First-principles data

Task: estimate the transition-state theory on rev-vdW-DF2//r²SCAN+rVV10 result for the reaction TiBr4 → TiBr3* + Br* at a full inhibitor layer of butanethiol (bound by BuSH → C4H9S* + ½ H2; 5.6 per nm²), less one molecule per cell, on bare TiN(100) (1.78 nm² cell, gas at 10 Pa) (remark: not checked against measurements; an unconfirmed saddle; other bonds change too; the inhibitors move aside, over an unknown barrier; the reference layer relaxed to a lower form; with estimated vibrations).
Answer: log10(k_rev/s⁻¹) at 400 °C 4.4